[PBEsol] HfNbCSn, (10-10) surface slab, approx. thickness 8 Å, Al instead of the outermost Sn: mean nearest-neighbour (NN) spacing = 2.344 Å, vertical distance between the top and bottom atoms = 7.165 Å, nearest-neighbour separation between a substitutional atom and the host film = 2.843 Å